{"formula": "C3PbSi2", "sg": "Imm2", "case": "+2.4% strain along [010], no Poisson relaxation", "xc": "DFT-PBE", "lowest Γ-point phonon frequency excluding acoustic modes (imaginary reported as negative) [1/cm]": 153.8}
{"formula": "Co6NiRh", "sg": "Pm", "xc": "PET-OMat-S (machine-learned potential)", "remark": "without LO-TO splitting", "ω_max(Γ) [1/cm]": 273}
{"formula": "Hf4C3N", "sg": "Pm-3m", "xc": "DFT-PBEsol", "density of states within about 0.2 eV of the Fermi energy [states/eV per atom]": 0.174}
{"formula": "Mo3S5Te", "case": "2D slab", "xc": "MS2", "remark": "doubtful", "ionization potential [eV]": 5.71}
{"formula": "rock-salt lanthanum mononitride", "xc": "DFT-PBEsol", "aggregate compressional wave velocity VP [km s⁻¹]": 5.623, "speed of sound (shear waves, polycrystal) [km s⁻¹]": 3.141, "Debye temperature from elastic constants [K]": 396.6, "experiment": "Debye temperature 300 K (B1, calorimetric, computed per mole of metal atoms, not per mole of all atoms, low-temperature specific heat)"}
{"formula": "BaHf2O6Pb", "sg": "Pmm2", "case": "uniaxial strain ε = +1.6% along [001]", "xc": "DFT-PBE", "remark": "doubtful", "mh* (harmonic average over directions) [m₀]": 1.808}
{"formula": "ZnPb2SnO5", "sg": "P3m1", "case": "+1.6% biaxial strain in the (0001) plane", "xc": "rev-vdW-DF2", "atomic volume [Å³/atom]": 16.2}
{"formula": "zinc tin nitride", "sg": "P-6m2", "xc": "r2SCAN+D3(BJ)", "remark": "doubtful", "density of states within about 0.2 eV of the Fermi energy [states/eV per atom]": 0.230}
{"formula": "Cd3Mg2O8Zn3", "sg": "P3m1", "case": "(11-20) in-plane biaxial strain of +1.2%", "xc": "DFT-PBEsol", "a [Å]": 3.373, "c [Å]": 22.31, "mass density [g/cm³]": 5.437, "average distance from each atom to its closest neighbor [Å]": 2.010, "shortest center-to-vertex distance in the Cd coordination polyhedron [Å]": 2.156, "d_max from Cd to its first coordination shell [Å]": 2.216}
{"formula": "ordered W0.5Mo0.5Si2", "sg": "P2", "case": "(001) in-plane biaxial strain of -3%", "xc": "DFT (LDA)", "remark": "doubtful: it includes the strain energy of another functional's geometry", "E(ε) − E(0) [meV/atom]": 25.60}
{"formula": "N3Ti2Zr", "sg": "P-3m1", "case": "ordered, space group P-3m1, 17% unlike pairs", "xc": "vdW-DF-cx", "atomic volume [Å³/atom]": 10.3}
{"formula": "InN3Y2", "sg": "Immm", "xc": "DFT-PBE", "remark": "doubtful", "mh* (harmonic average over directions) [m₀]": 0.635}
{"formula": "CHfNZr", "sg": "Pm", "case": "+2% strain along [010], no Poisson relaxation", "xc": "DFT-PBE", "density of states within about 0.4 eV of the Fermi energy [states/eV per atom]": 0.239}
{"formula": "B4HfNb", "sg": "P6/mmm", "xc": "WC", "enthalpy of formation [eV per atom]": -0.97}
{"formula": "O9TlW3", "sg": "P6mm", "case": "(10-10) in-plane biaxial strain of -3.6%", "xc": "DFT-PBEsol", "density of states within about 0.4 eV of the Fermi energy [states/eV per atom]": 0.140}
{"formula": "CaPb2", "sg": "P6_3/mmc", "case": "(0001) in-plane biaxial strain of -2%", "xc": "DFT-r2SCAN", "lattice strain perpendicular to the (0001) planes [%]": 1.708}
{"formula": "Zn4Te3S", "sg": "P-43m", "xc": "DFT-PBEsol", "mh* (harmonic average over directions) [m₀]": 0.201}
{"formula": "Pb8S6SeTe", "sg": "R-3m", "xc": "SCAN", "remark": "doubtful", "mh* (harmonic average over directions) [m₀]": 0.139}
{"formula": "Cl2CoCrF2", "sg": "Cmmm", "xc": "DFT (LDA)", "atomic volume [Å³/atom]": 13.8}
{"formula": "F4PbSr", "sg": "P4/nmm", "case": "using the BaPbF4 cell parameters", "xc": "HSE06@PBE", "calculated Eg^dir [eV]": 5.532}
{"formula": "Al5Co3Rh2", "sg": "P-6m2", "xc": "PET-OMat-S (machine-learned potential)", "lowest Γ-point phonon frequency excluding acoustic modes (imaginary reported as negative) [1/cm]": 31.38}
{"formula": "Al6As6GaP", "sg": "Imm2", "xc": "DFT-PBEsol", "conduction-band effective mass [m₀]": 0.40}
{"formula": "ILiO6Pb2", "sg": "Fm-3m", "case": "(111) in-plane biaxial strain of -3%", "xc": "DFT-PBE", "E(ε) − E(0) [meV/atom]": 15.19, "mean biaxial stress (tension positive) [GPa]": -6.343}
{"formula": "FeO3Rh", "sg": "Pnma", "xc": "PBE+U", "atomic volume [Å³/atom]": 10.3}
{"formula": "FeO3Tl", "sg": "R-3c", "xc": "DFT-PBE", "magnetization M [Bohr magnetons per atom]": 0.61}
{"formula": "ZrSnS4", "sg": "P2/m", "case": "+2% uniaxial strain along [001]", "xc": "PBE+D3(BJ)", "E(ε) − E(0) [meV/atom]": 2.576, "σ (uniaxial, tension positive) [GPa]": 1.886}
{"formula": "yttrium orthoscandate", "sg": "R-3c", "xc": "DFT-r2SCAN", "energy difference ΔE with respect to the R-3 phase [meV/atom]": 55.64}
{"formula": "AlGaO3", "sg": "R3c", "case": "uniaxial strain ε = +0.5% along [0001]", "xc": "DFT-PBEsol", "remark": "doubtful", "σ (uniaxial, tension positive) [GPa]": 1.827}
{"formula": "Cu2CoSnTe4", "sg": "C2", "xc": "DFT-PBEsol", "enthalpy of formation [eV per atom]": 0.15}
{"formula": "ordered Al0.25Ga0.75P", "sg": "P-43m", "xc": "DFT-PBEsol", "atomic volume [Å³/atom]": 20.2}
{"formula": "AuCs2F6Pt", "sg": "Fm-3m", "xc": "DFT-PBE", "enthalpy of formation [eV per atom]": -1.71}
{"formula": "RuNi2Si6", "sg": "P-3m1", "xc": "DFT-r2SCAN", "mass density [g/cm³]": 5.260, "average distance from each atom to its closest neighbor [Å]": 2.345, "a [Å]": 3.848, "c [Å]": 9.526, "average of the 8 shortest interatomic distances from the Ni site [Å]": 2.346}